Simulation summary

[DFT (r2SCAN)] calcium scandium oxide (Pnma), +5.4% shear strain between [100] and [010]: energy relative to the unstrained cell = 8.384 meV/atom, shear stress = 4.168 GPa
[PET-OMat-S (machine-learned potential)] red lead (Pb3O4), -3.6% uniaxial strain along [110], other dimensions held: energy relative to the unstrained cell = 5.446 meV/atom, uniaxial stress, positive in tension = -2.542 GPa
[DFT-PBEsol] La2AsN (P4/mmm), +1.2% uniaxial strain along [110]: energy relative to the unstrained cell = 1.753 meV/atom, uniaxial stress, positive in tension = 1.991 GPa
[DFT-PBEsol] KAgO2 (Pmmm), -3% biaxial strain in the (001) plane: energy relative to the unstrained cell = 12.28 meV/atom, mean in-plane stress, positive in tension = -4.141 GPa
[DFT-PBEsol] Pt3In2 (P63/mmc), -1% uniaxial strain along [1-100]: energy relative to the unstrained cell = 1.340 meV/atom, uniaxial stress, positive in tension = -2.309 GPa
[PET-OMat-S (machine-learned potential)] ordered Hg0.25Zn0.75S0.25Se0.75 (Cm), +1.2% biaxial strain in the (001) plane: energy relative to the unstrained cell = 1.744 meV/atom, mean in-plane stress, positive in tension = 0.946 GPa
[SevenNet-l3i5 (machine-learned potential)] ordered Ca3Sn0.5Si0.5O (P4/mmm), +2.4% biaxial strain in the (110) plane: energy relative to the unstrained cell = 7.739 meV/atom, mean in-plane stress, positive in tension = 2.234 GPa
[DFT (r2SCAN)] ordered Ta0.5Nb0.5As (Imm2), +1.2% biaxial strain in the (001) plane: energy relative to the unstrained cell = 4.942 meV/atom, mean in-plane stress, positive in tension = 3.872 GPa
[PET-OMat-S (machine-learned potential)] BeZnSe2 (Cm), +1.6% uniaxial strain along [010], other dimensions held: energy relative to the unstrained cell = 1.790 meV/atom, uniaxial stress, positive in tension = 1.762 GPa
[DFT-PBEsol] V4Co5Sb5 (I-4), +1% biaxial strain in the (100) plane: energy relative to the unstrained cell = 2.656 meV/atom, mean in-plane stress, positive in tension = 2.602 GPa
[DFT (r2SCAN)] WO3 (P4/nmm), +4.5% shear strain between [100] and [001]: energy relative to the unstrained cell = 5.537 meV/atom, shear stress = 2.791 GPa
[DFT (r2SCAN)] In5GaSb5As (P3m1), +1.5% biaxial strain in the (0001) plane: energy relative to the unstrained cell = 4.242 meV/atom, mean in-plane stress, positive in tension = 1.332 GPa